| formula | symmetry | system | theory | remark | result |
|---|---|---|---|---|---|
| Y2Cs2S3Te | No. 156 | - | HISS+SOC | - | calculated smallest direct gap 2.511 eV |
| ScTaAl4 | F-43m | neutral Sc-on-Al antisite, 24-atom cell, from the pure elements | MACE-MPA-0 (machine-learned potential) | - | E_form 1.03 eV |
| Ga4In3PAs6 | No. 1 | neutral vacant Ga site (site 4 of 4), 28-atom cell, from the pure elements | r2SCAN+rVV10 | - | E_form 3.61 eV |
| NaLi3H12Si8O24 | P1 | - | r²SCAN | doubtful: a label or description may not fit the structure that was computed | mean bond length at the Li site for 5-fold coordination 2.167 Å |